First-principles data

- gas-phase ligand exchange TaH3Cp2 + Al(CH3)3 → TaH3(CH3)Cp + Al(CH3)2Cp: ωB97M-V//ωB97X-D3(BJ) Eckart tunneling factor at the highest transition state (100 °C) 1, Eckart tunneling factor at the highest transition state (200 °C) 1, Eckart tunneling factor at the highest transition state (300 °C) 1, Eckart tunneling factor at the highest transition state (400 °C) 1